Computed values

ωB97X-D3(BJ) run on product complex of the gas-phase ligand exchange Ru(acac)2(CO)2 + AlH3 → RuH(acac)(CO)2 + AlH2(acac), singlet; acac: acetylacetonate finished: Ru-O distance (bond that the reaction breaks) = 3.54 Å, Ru-O Mayer bond order (bond that the reaction breaks) = 0.00, Al-H distance (bond that the reaction breaks) = 4.09 Å, Al-H Mayer bond order (bond that the reaction breaks) = 0.00, Ru-H distance (bond that the reaction forms) = 1.61 Å, Ru-H Mayer bond order (bond that the reaction forms) = 0.90